Relaxed structures from a DFT study of a Ge vacancy near the interface of HfO2 on Ge(001)

They can include metastable forms and reference structures, such as a clean host or a free molecule. Learned potentials proposed many of the starting structures, and made any amorphous part.

A periodic cell (Ge175H8Hf74O172, charge -4), relaxed in HSE06:
429
Lattice="11.3521 11.3521 0 -11.3521 11.3521 0 -0.0988 -0.4446 27.7928" pbc="T T T"
Ge -0.268 20.16 0.441
Ge 0.382 2.477 0.517
Ge -5.508 7.965 0.503
Ge 5.884 7.968 0.484
Ge -0.233 8.731 0.496
Ge 0.337 13.758 0.482
Ge -3.166 16.901 0.497
Ge -3.234 5.522 0.559
Ge -8.681 11.423 0.614
Ge 2.644 11.374 0.628
Ge 3.276 16.348 0.609
Ge 3.31 5.019 0.703
Ge -2.521 11.241 0.694
Ge 8.783 11.302 0.688
Ge -6.235 14.614 0.657
Ge 5.098 14.595 0.656
Ge -1.532 7.001 1.702
Ge -4.259 9.778 1.72
Ge 7.094 9.795 1.73
Ge -1.515 18.399 1.677
Ge -7.13 12.744 1.935
Ge 4.199 12.72 1.926
Ge 1.457 15.427 1.92
Ge 4.186 18.245 1.922
Ge 1.494 4.084 2.001
Ge 4.249 6.912 1.958
Ge 1.318 9.877 2.014
Ge -4.386 15.472 2.018
Ge 1.296 21.281 1.969
Ge -1.25 1.398 2.073
Ge -1.257 12.724 2.091
Ge 6.913 15.449 2.067
Ge -0.046 16.964 3.15
Ge -0.046 5.605 3.188
Ge -5.663 11.239 3.201
Ge 5.678 11.239 3.212
Ge -2.858 8.411 3.262
Ge 2.812 8.407 3.298
Ge -2.85 19.775 3.263
Ge 2.778 19.779 3.253
Ge 2.785 14.032 3.444
Ge -2.847 14.108 3.353
Ge 8.508 14.11 3.364
Ge -11.325 11.28 3.535
Ge 0.032 11.257 3.544
Ge -8.533 14.024 3.485
Ge -5.672 16.961 3.468
Ge 5.62 16.969 3.462
Ge -1.423 4.231 4.729
Ge 1.384 6.974 4.686
Ge 4.265 9.848 4.7
Ge -7.107 9.853 4.667
Ge -4.258 12.627 4.703
Ge 7.1 12.621 4.707
Ge -1.422 15.592 4.706
Ge 1.369 18.342 4.661
Ge -4.264 7.052 4.773
Ge 7.112 7.063 4.792
Ge -1.471 9.799 4.776
Ge -7.106 15.503 4.816
Ge 4.215 15.499 4.805
Ge -1.464 21.17 4.774
Ge -9.913 12.677 4.936
Ge 1.439 12.675 4.926
Ge -0.001 8.395 6.145
Ge 5.693 14.073 6.144
Ge 2.786 16.955 6.141
Ge -0.01 19.747 6.146
Ge -0.008 2.821 6.216
Ge -2.82 5.645 6.18
Ge 2.814 5.601 6.158
Ge -5.698 8.476 6.152
Ge 5.666 8.463 6.189
Ge -8.446 11.241 6.235
Ge 2.894 11.233 6.233
Ge -2.861 11.259 6.167
Ge 8.492 11.256 6.182
Ge -5.643 14.076 6.159
Ge -0.026 14.163 6.194
Ge -2.815 16.986 6.187
Ge -4.245 4.178 7.548
Ge -7.139 7.038 7.543
Ge -1.44 1.359 7.58
Ge 1.434 4.225 7.632
Ge -1.38 7.018 7.629
Ge 4.221 7.026 7.581
Ge -9.934 9.815 7.572
Ge 1.429 9.791 7.58
Ge -4.269 9.867 7.592
Ge 7.1 9.869 7.619
Ge -7.04 12.706 7.638
Ge -1.441 12.698 7.576
Ge 4.322 12.681 7.62
Ge -4.254 15.54 7.569
Ge 1.422 15.564 7.61
Ge -1.407 18.389 7.634
Ge -5.697 5.613 8.936
Ge 0.004 -0.081 8.972
Ge -2.812 2.815 9.011
Ge 2.918 2.841 9.034
Ge 5.664 5.606 8.988
Ge -8.532 8.426 9.026
Ge 2.807 8.402 9.047
Ge -2.79 8.501 8.999
Ge -5.622 11.286 9.047
Ge 0.005 11.254 8.954
Ge -2.829 14.144 8.994
Ge 2.86 14.116 8.995
Ge 0.016 16.968 9.036
Ge 0.09 5.678 9.076
Ge 8.515 8.46 9.058
Ge 5.703 11.258 9.057
Ge 1.444 1.367 10.32
Ge -4.252 7.048 10.306
Ge -1.331 4.215 10.413
Ge 6.986 7.114 10.417
Ge 4.294 9.788 10.406
Ge -7.101 9.871 10.4
Ge 1.455 12.635 10.357
Ge -4.194 12.719 10.445
Ge 7.145 12.727 10.408
Ge -1.39 15.537 10.423
Ge 4.26 15.583 10.419
Ge 4.221 4.333 10.543
Ge -1.341 9.863 10.49
Ge 9.958 9.905 10.483
Ge 1.391 18.405 10.488
Ge 1.518 6.978 10.614
Ge -2.781 5.717 11.725
Ge -2.85 17.031 11.704
Ge 0.117 2.761 11.817
Ge -5.66 8.432 11.76
Ge 2.792 11.146 11.773
Ge -8.521 11.336 11.775
Ge 0.05 14.039 11.768
Ge 5.688 14.122 11.793
Ge -5.598 14.18 11.788
Ge -2.677 11.404 11.884
Ge 8.57 11.382 11.901
Ge 2.783 16.95 11.883
Ge 5.368 8.211 11.991
Ge 0.166 8.574 11.987
Ge 0.013 19.845 11.974
Ge 3.199 5.945 12.252
Ge 6.906 9.956 12.954
Ge -4.056 4.126 13.072
Ge -4.24 9.973 13.084
Ge 4.169 12.684 13.062
Ge 1.478 4.285 13.206
Ge -7.116 7.045 13.225
Ge -7.132 12.811 13.155
Ge -4.016 15.469 13.164
Ge 1.348 15.482 13.249
Ge -1.29 1.432 13.345
Ge -1.359 7.076 13.266
Ge -9.866 9.986 13.341
Ge -1.491 18.38 13.289
Ge -1.132 12.645 13.443
Ge 1.923 9.579 13.532
Ge 5.677 5.563 14.235
Ge -5.401 5.695 14.271
Ge -0.462 5.132 14.433
Ge 8.067 8.405 14.376
Ge -5.807 11.25 14.429
Ge -0.513 16.474 14.45
Ge -2.213 3.367 14.541
Ge -3.071 8.404 14.529
Ge 5.529 11.281 14.465
Ge -2.159 14.612 14.522
O 6.783 7.124 14.572
Ge -8.093 8.848 14.603
Ge 2.707 13.9 14.585
Ge 2.649 2.647 14.673
O -4.481 7.243 14.707
Ge 0.595 11.33 14.833
Ge 0.273 0.219 14.86
O -6.931 10.099 15.232
Ge 3.709 7.387 15.348
O 4.403 10.264 15.321
O 1.529 1.406 15.532
H 6.375 12.104 15.498
H -5.02 11.919 15.578
O 1.671 12.723 15.586
O 3.834 14.587 15.683
H -0.015 16.802 15.847
H -0.074 5.424 15.871
O -5.413 5.254 15.997
O -5.289 16.496 16.04
O 7.88 8.846 16.117
O -2.68 3.073 16.23
O -8.625 8.495 16.197
O -0.288 10.749 16.228
O -7.812 14.284 16.157
O -3.254 8.848 16.27
O 10.834 10.961 16.291
O -2.63 14.417 16.253
O 3.147 17.145 16.266
O 3.137 5.823 16.43
O 2.547 8.389 16.42
O -2.762 17.385 16.629
O -2.835 5.969 16.713
Hf 6.723 7.093 16.691
O 4.944 7.994 16.712
Hf -4.681 7.141 16.833
O -0.129 7.884 17.066
O -6.212 8.214 17.153
O 0.325 19.405 17.228
Hf 3.997 9.858 17.251
Hf 4.077 15.779 17.314
Hf -3.845 4.198 17.431
O -9.273 10.681 17.437
O -7.017 11.912 17.449
O 4.227 12.039 17.381
Hf -3.834 15.543 17.371
Hf 2.069 18.335 17.444
O 8.063 11.862 17.546
O 5.793 14.416 17.452
Hf 1.696 6.912 17.559
O 2.053 10.603 17.562
O -3.3 11.922 17.559
O -5.582 14.418 17.608
Hf 4.025 4.388 17.653
Hf -7.361 9.754 17.711
Hf -8.907 12.667 17.659
O 0.41 17.053 17.847
O 0.183 5.585 17.936
Hf 0.229 9.717 17.949
Hf 6.141 12.496 17.921
Hf 2.331 12.581 17.868
O 2.34 14.631 17.864
O 5.975 10.302 18.037
Hf -1.359 18.116 18.035
Hf 0.16 21.303 17.966
O 2.178 3.322 18.135
Hf 8.059 9.843 18.078
Hf -3.226 9.877 18.142
Hf -5.161 12.493 18.081
Hf -1.553 6.702 18.241
O -5.491 5.681 18.334
O -5.179 10.343 18.345
O -1.629 20.074 18.276
O 5.669 5.692 18.383
O -3.661 7.737 18.549
O 7.382 7.835 18.452
O 0.44 1.103 18.572
Hf -1.708 1.539 18.605
Hf -1.641 12.949 18.589
O -1.444 10.87 18.658
O 0.441 12.691 18.656
O -8.632 8.33 18.8
O 2.89 16.909 18.812
O -0.934 3.432 18.947
O 2.729 5.651 18.927
O 7.958 14.093 18.938
O -0.889 14.953 18.903
O -3.086 16.701 18.873
O -3.05 5.243 18.981
O 1.604 8.234 19.03
O -3.298 14.145 18.981
O -1.384 8.578 19.105
O 9.814 10.893 19.104
Hf 1.027 15.575 19.087
Hf 0.854 4.226 19.311
O 3.844 9.743 19.406
O -7.238 10.131 19.745
Hf 6.706 6.521 19.839
O -10.406 10.118 19.84
O 5.656 12.312 19.819
O -8.484 12.528 19.759
Hf -4.566 6.462 19.93
O 2.795 12.419 19.887
O -7.15 15.117 19.902
O 0.575 10.328 20.018
O -5.512 12.396 20.011
O 4.26 15.06 19.974
O -1.146 17.821 20.014
O 7.545 10.227 20.056
O -1.115 5.971 20.19
O -3.412 10.219 20.199
Hf 5.529 10.254 20.433
Hf -2.277 15.546 20.369
Hf -2.316 3.998 20.469
O 5.886 8.212 20.526
Hf 1.012 0.762 20.585
O -5.333 8.204 20.565
O -1.313 12.824 20.639
O -1.583 1.586 20.666
Hf -8.751 9.118 20.721
Hf 2.35 9.128 20.701
Hf -1.496 9.896 20.722
Hf -5.445 10.303 20.747
O 1.209 14.315 20.721
O 1.115 2.789 20.846
O 1.28 16.83 20.83
Hf 3.406 16.761 20.799
Hf 3.359 5.461 20.876
Hf 0.89 12.298 20.852
O 1.233 5.357 21.033
Hf -6.957 13.442 20.956
Hf 4.399 13.408 20.977
Hf 9.216 10.564 21.121
O -3.531 16.918 21.244
O -3.523 5.449 21.334
O -5.986 5.778 21.449
O 3.265 7.387 21.361
O 3.373 18.683 21.362
O 5.323 5.83 21.462
O -0.887 15.861 21.803
O -1.942 8.301 21.891
O 4.102 9.62 21.939
Hf -0.401 18.077 21.852
O -1.971 20.086 21.899
O -0.945 3.992 22.002
Hf -0.473 6.591 21.982
O 0.722 8.278 21.997
O -9.324 10.854 21.98
O -3.216 14.521 21.966
O 0.855 19.7 22.018
O -3.376 3.082 22.089
O -7.162 9.543 22.128
O 1.87 10.827 22.063
O 10.919 11.246 22.142
O -0.667 10.94 22.297
O 5.315 11.71 22.251
Hf -6.21 7.759 22.413
Hf 5.107 7.815 22.391
O -6 11.709 22.364
O 8.231 11.642 22.484
O -8.189 13.143 22.518
O 3.084 13.11 22.471
Hf 0.927 15.34 22.481
O 2.964 15.78 22.523
Hf 1.02 3.849 22.633
O 3.041 4.405 22.562
O -3.293 11.694 22.573
O -5.999 14.526 22.561
O 5.246 14.494 22.632
Hf -1.941 13.044 22.655
Hf -4.58 15.944 22.67
Hf -1.758 1.981 22.814
Hf -4.648 4.528 22.755
O -4.624 9.265 22.791
O 6.671 9.262 22.799
O 0.257 13.318 22.97
O 6.716 6.768 23.33
Hf -7.771 11.244 23.349
Hf 3.521 11.232 23.316
O -1.816 17.894 23.341
Hf 0.569 21.225 23.311
O -4.648 6.712 23.387
Hf 0.558 9.739 23.421
O 0.736 17.193 23.439
O 0.263 2.097 23.474
O 0.667 5.703 23.526
O -1.874 6.352 23.464
Hf -3.021 8.151 23.691
Hf 8.329 8.248 23.651
Hf 6.653 11.143 23.807
Hf -4.649 11.154 23.944
Hf -7.51 14.596 24.021
Hf 3.673 14.59 23.987
O 2.442 9.668 24.181
O -6.808 7.502 24.336
O 4.561 7.494 24.321
O -8.981 9.796 24.257
O -1.047 8.929 24.436
O -1.758 14.756 24.407
O -1.04 20.453 24.368
O -1.983 3.399 24.473
O 1.595 14.993 24.54
O -4 16.038 24.582
O 1.853 3.679 24.685
O -4.154 4.621 24.727
O -6.455 10.453 24.736
O 4.879 10.477 24.657
O -1.66 12.311 24.667
O 9.365 12.332 24.665
O 2.784 12.717 24.847
O 4.817 4.737 24.913
O -3.333 9.898 24.93
O 7.962 9.937 24.904
O -8.262 12.756 24.944
O 6.736 12.896 24.9
O 4.647 16.1 24.876
O -4.312 12.9 24.996
Hf 0.781 13.048 24.968
Hf -2.051 16.767 24.99
O 0.39 11.03 25.086
O -11.04 11.197 25.075
Hf -2.148 5.352 25.166
Hf 1.1 1.705 25.276
Hf -5.395 6.286 25.304
Hf 6.054 6.321 25.259
Hf 1.395 17.073 25.385
O -3.261 18.402 25.444
Hf 1.371 5.675 25.48
O -3.336 7.023 25.505
Hf 3.595 8.811 25.587
Hf -7.763 8.852 25.582
Hf -1.55 10.509 25.614
Hf 9.75 10.605 25.582
O 2.136 7.458 25.744
Hf 8.284 13.646 25.773
Hf -2.71 13.662 25.81
O 2.144 18.834 25.769
O -0.407 17.092 26.074
O -0.446 5.688 26.154
O 5.216 7.822 26.648
O -0.369 13.643 26.636
O -0.227 2.436 26.679
O -6.183 7.81 26.671
O -2.737 15.502 26.898
O 2.467 16.158 26.851
H 0.334 19.341 26.937
O -2.827 4.089 26.974
O 2.46 4.899 26.982
H 0.396 7.912 27.009
O -2.674 11.81 27.02
O 8.539 11.896 27.038
H -5.883 13.778 27.035
H 5.499 13.758 27.045
O -8.055 9.945 27.239
O 3.276 9.928 27.221
O -4.706 6.049 27.637
O -1.428 9.649 27.607
O 9.878 9.736 27.576
O -9.818 12.24 27.593
O -4.644 17.429 27.595
O 1.447 12.138 27.663
